DFT results

Compound, Space group, System, Theory, Result
rock-salt AgF, "Fm-3m, cubic", "(001) slab, 4.9-Å-thick slab", GGA-PBEsol, mean NN distance 2.450 Å; film thickness (nucleus to nucleus) 2.721 Å; shortest interatomic distance 2.450 Å
CoNi2Cu5, "R3m, rhombohedral", "(11-20) slab, 6.2-Å-thick slab", r²SCAN, mean NN distance 2.410 Å; film thickness (nucleus to nucleus) 4.931 Å; shortest interatomic distance 2.318 Å
NiS2, P21/c, "sheet, 4 layers", r2SCAN+rVV10, mean NN distance 2.134 Å; thickness between the outermost atoms 11.74 Å; mean interlayer spacing ⟨d⟩ 3.521 Å
Na3Sr3Sb2Bi, "P-62m, hexagonal", "(10-10) slab, 21.3-Å-thick slab", HSE, mean NN distance 3.226 Å; film thickness (nucleus to nucleus) 20.05 Å; shortest interatomic distance 3.052 Å
L21 ZrPd2In, -, "(110) slab, 4.6-Å-thick slab", r²SCAN, mean NN distance 2.687 Å; film thickness (nucleus to nucleus) 2.603 Å; shortest interatomic distance 2.624 Å
Hf4SbAsP2, P-6m2, "(11-20) surface, 7.4 Å film", r²SCAN, mean NN distance 2.561 Å; film thickness (nucleus to nucleus) 6.357 Å; shortest interatomic distance 2.470 Å
Cu2GeTe3, "Imm2, orthorhombic", "(010) slab, 6.3-Å-thick slab", r²SCAN, mean NN distance 2.515 Å; film thickness (nucleus to nucleus) 4.543 Å; shortest interatomic distance 2.492 Å
PbFCl-type NdSF, -, "(100) slab, 9.7-Å-thick slab", GGA-PBEsol, mean NN distance 2.527 Å; film thickness (nucleus to nucleus) 9.734 Å; shortest interatomic distance 2.267 Å
BaPd2InAl, "P4/nmm, tetragonal", "(100) slab, 9.1-Å-thick slab", r²SCAN, mean NN distance 2.697 Å; film thickness (nucleus to nucleus) 7.036 Å; shortest interatomic distance 2.432 Å
MnZrS3, "P21/m, monoclinic", "(001) slab, 14.4-Å-thick slab", GGA-PBEsol, mean NN distance 2.483 Å; film thickness (nucleus to nucleus) 13.02 Å; shortest interatomic distance 2.367 Å
CaMg2Cu4, "I4/mmm, tetragonal", "(100) slab, 9.9-Å-thick slab", r²SCAN, mean NN distance 2.542 Å; film thickness (nucleus to nucleus) 8.717 Å; shortest interatomic distance 2.336 Å
SrScP, -, "slab cut parallel to the (100) plane, around 10 Å in thickness, indices relative to the ordered structure's axes, outermost Sc exchanged for Y", GGA-PBEsol, mean NN distance 2.799 Å; thickness between the outermost atoms 9.250 Å; nearest-neighbor distance between a substituted site and the rest of the film 2.680 Å
Ni2AgCuAl6, "P3m1, trigonal", "(11-20) slab, 8.2-Å-thick slab", r²SCAN, mean NN distance 2.419 Å; film thickness (nucleus to nucleus) 6.593 Å; shortest interatomic distance 2.351 Å
VPd2NiGe2, "P-4m2, tetragonal", "(001) slab, 19.9-Å-thick slab", GGA-PBEsol, mean NN distance 2.496 Å; film thickness (nucleus to nucleus) 17.49 Å; shortest interatomic distance 2.466 Å
Pt2ZnGa2, -, "slab cut parallel to the (100) plane, around 14 Å in thickness, indices relative to the ordered structure's axes, outermost Ga exchanged for Al", GGA-PBEsol, mean NN distance 2.530 Å; thickness between the outermost atoms 12.44 Å; nearest-neighbor distance between a substituted site and the rest of the film 2.513 Å
Mg5ZnGa6, "Immm, orthorhombic", "(001) slab, 12.7-Å-thick slab", r²SCAN, mean NN distance 2.863 Å; film thickness (nucleus to nucleus) 10.90 Å; shortest interatomic distance 2.778 Å